Calculated properties

| crystal | space group | case | functional | theoretical Eg [eV] | observed |
|---|---|---|---|---|---|
| Sn2CGe | P3m1 | uniaxial [0001] strain of +2%, laterally clamped | DFT-r2SCAN | 0.0 | - |
| La3In4Cl | I4/mcm | (100)-plane biaxial strain: -3% | DFT-PBEsol | 0.0 | - |
| Li8VO6 | R-3 | (0001)-plane biaxial strain: +2% | DFT-PBE | 0.0 | - |
| Pb2SSe | - | sheet | DFT-r2SCAN | 1.7 | - |
| RbCaInP2 | P-4m2 | (001)-plane biaxial strain: +2.4% | DFT (LDA) | 0.6 | - |
| Zr2PbSiO8 | I-4m2 | +0.8% [001] uniaxial strain | DFT-PBE | 2.2 | - |
| cubic perovskite BaTiO3 | - | - | r²SCANh | 3.0 | band gap 3.41 eV (thermal gap from high-temperature equilibrium conductivity (above 600 C), conductivity minimum vs PO2) |
| HfZrTi2O8 | C2/m | (100)-plane biaxial strain: +0.5% | LAK | 2.6 | - |